First-principles data

Ti₃Ir₂CoIn₂Al (Amm2, #38) | MS-PBEl | magnetization M: 0.04 μ_B/atom
Mg₆Pd₂Cu (P3̄m1, #164), (112̄0)-oriented surface, d_slab = 4.6 Å | HSE06 | workfunction: 3.39 eV
PdTl₂ (I4/mcm, #140), (101)-oriented surface, d_slab = 10.9 Å | SG4 (remark: doubtful) | density of electronic states g(E) within roughly 0.2 eV on either side of the Fermi level: 0.511 states/eV per atom
ordered Mg₀.₅Cd₀.₅SnO₃ (R3, #146) | SevenNet-0 (machine-learned potential) | ΔHf: -1.79 eV/atom